* rhombohedral LaAlO3 in R-3c, Mo on Al's site: r²SCAN (remark: the spin is unsure) unpaired electrons (charge +3) 0.0, unpaired electrons (charge +2) 1, unpaired electrons (charge +1) 2, unpaired electrons (charge 0) 3, unpaired electrons (charge -1) 2, local moment on the Mo atom (charge +2, in its PAW sphere) 0.78 μB
* ZnMgSe$_2$ in P-4m2, Fe$_{Zn}$ defect, ordered alloy: r²SCAN+rVV10 unpaired electrons (charge +1) 5, unpaired electrons (charge 0) 4, local moment on the Fe atom (charge +1, in its PAW sphere) 3.74 μB, local moment on the Fe atom (charge 0, in its PAW sphere) 3.45 μB